First-principles data

Within DFT (r2SCAN), the (110) surface plane of tetragonal intermetallic Zr2NbBi (P4/mmm, no. 123) (10.4 Å thick film) is found to have a WF of 4.1 eV.

Within DFT-PBEsol, tetragonal intermetallic NbMo4Cr (P4/mmm, no. 123) (remark: without LO-TO splitting) is found to have a highest Γ-point phonon frequency of 288 cm-1.

The (100) surface plane of tetragonal LiO4PZn (I-4, no. 82) (9.5 Å thick film) was studied in MACE-MPA-0 (machine-learned potential), where its surface energy γ equals 0.6 J/m2.

A neutral Sb vacancy (V_Sb) (site 1 of 3) in orthorhombic gold antimonide Au5Sb3 (Pmm2, no. 25) (32-atom cell, Au-rich growth conditions) was studied in hybrid DFT (HSE06) (remark: doubtful: it includes the strain energy of another functional's geometry), where its E_f equals 0.1 eV.

Mo-site Bi (Bi_Mo) in trigonal molybdenum phosphide MoP (P3m1, no. 156) (1/18 substitution) was studied in hybrid DFT (HSE06), where its ΔE_sub equals 6.4 eV.

Within DFT (r2SCAN), In substituting for Si in K2SiP2 (Ibam) (1 in 6) is found to have a ΔE_sub of 1.2 eV.

The (110) surface plane of cubic intermetallic Sc2CoGa (Fm-3m, no. 225) (6.8 Å thick film) was studied in DFT-PBEsol (remark: not the ground state), where its density of states N(E) averaged over approximately EF ± 0.2 eV equals 0.915 states/eV per atom, its spin polarisation near the Fermi level equals 10.00 % and its largest local spin magnetic moment μ_spin equals 0.934 μB.

A neutral O vacancy (V_O) (site 6 of 7) in monoclinic LiO7P2Ti (P2_1, no. 4) (44-atom supercell) was studied in DFT (r2SCAN), where its net magnetic moment of the simulation cell (spin only) equals 4 μB and its largest local spin magnetic moment μ_spin equals 0.773 μB.